DFT results

According to DFT-r2SCAN, a Ga atom (bonded to 4 O; 2.61 Å from the defect) at interstitial H (charge +1; as a hydroxyl; nearest metals Zn at 2.3 Å, In at 2.5 Å, Zn at 2.6 Å, Ga at 2.6 Å and Zn at 2.8 Å) in amorphous form of InGaZnO4 (remark: not checked against measurements; a learned potential made the glass; without the cell's charged background, about 0.2 eV higher per unit of positive charge; with the core hole its sign may differ) has an initial-state contribution to the Ga 1s binding energy shift from the average over Ga atoms in the defect-free film of 0.17 eV and a Ga 1s binding energy shift without final-state effects, relative to the same atom in the absence of the defect of 0.00 eV.
According to PBEsol ΔSCF on r2SCAN+rVV10 geometries, a C atom (in C12H31MoN4; bonded to 3 H and C; C-C 1.54 Å; one of 3 alike) of the adsorbed product of the step O-H* + Mo(NtBu)2(NMe2)2 → O-Mo(NtBu)(NHtBu)(NMe2)2* on (101) surface of α-cristobalite SiO2 with a single-silanol density of 4.9 nm⁻² (surface coverage 0.61 nm⁻²) (remark: not checked against measurements; the product may have lower forms) has a core-level C 1s binding-energy shift (relative to C bonded to 3 H and C in gaseous Mo(NtBu)2(NMe2)2) of 0.83 eV.